Calculated properties

rubidium auride (RbAu) (space group Pm-3m) by HSE06 => calculated band gap 0.16 eV
Na5In2Ga3O10 (space group C2/m) by HSE06 => calculated band gap 4.29 eV
KMo3Te3 (space group P6_3/m) by r²SCAN+rVV10 => calculated band gap 0.00 eV
CaZr8Mo4Sn3B20 (space group P-31m) by r2SCAN => calculated band gap 0.00 eV
La5O5(O2)3 (space group Cm) by r2SCAN => calculated band gap 0.22 eV
In2Zr9N8 (space group P-3m1) by r2SCAN => calculated band gap 0.00 eV
Li6Gd2UN6 (space group P-31m) by r2SCAN => calculated band gap 1.33 eV
MgGa2GeO6 (space group R3), start: r²SCAN by GW (G0W0 from r²SCAN) => calculated band gap 5.59 eV
Ba4SbI5 (space group Immm) by HSEsol => calculated band gap 1.90 eV
Na2SrTeI2 (space group P4/nmm) by HSE06 => calculated band gap 2.55 eV
Sn2TeI2 (space group Pnma) by G0W0 with spin-orbit coupling => calculated band gap 1.80 eV
Cu9Al7Te16 (space group P-4) by r2SCAN => calculated band gap 0.00 eV
AgZn2GaTe4 (space group I-42m) by HSE06 => calculated band gap 1.66 eV
tellurium disulfide (TeS2) (space group P-3m1) by HSE06 => calculated band gap 0.59 eV
aluminum nitride (AlN) by r²SCAN+rVV10 => calculated band gap 4.87 eV [expt.: band gap = 6.02 eV (wurtzite, 298 K)]
Mg6Zn16InGaTe24 (space group P1), no spin by HSEsol => calculated band gap 1.42 eV
BaCuZnPTe (space group Pnma) by HSE06+D3 => calculated band gap 0.96 eV
cinnabar-type mercury selenide by HSE06+D3 => calculated band gap 1.26 eV [expt.: HgSe (F-43m): band gap = 0.0 eV (zero-gap material)]
ordered InAs0.8P0.2 (space group P2_1) by r2SCAN => calculated band gap 0.31 eV
FeCoNi2 (space group P4/mmm) by r2SCAN => calculated band gap 0.00 eV
MgSnTe2 (space group R-3m) by r²SCAN+rVV10 => calculated band gap 0.00 eV
Ba3Hf5O13 (space group Pmma) by HSE06 => calculated band gap 5.01 eV
Y11GaW12O48 (space group Cm) by r²SCAN+U => calculated band gap 1.93 eV
TlLa2BiO7 (space group P4_122) by r2SCAN => calculated band gap 0.65 eV